At the r2SCAN with semicore states level, an O atom (bonded to 2 Ga and 1 Zn at 1.86 to 2.01 Å) in amorphous InGaZnO4 (defect-free, quenched sample 8) (remark: such values missed their lab check; a learned potential made the glass) shows a ¹⁷O C_Q of 4.07 MHz.